According to GGA-PBEsol, Ga diffusion along the Σ7 (321)[-111] symmetric tilt grain boundary in fcc Al (remark: the same calculation in r2SCAN missed its lab check; may depend on the cell's width) has a migration energy of the Ga interstitial or interstitialcy along [$\bar{1}$11] of 0.78 eV and a migration energy of the Ga interstitial or interstitialcy along [1$\bar{4}$5] of 0.78 eV.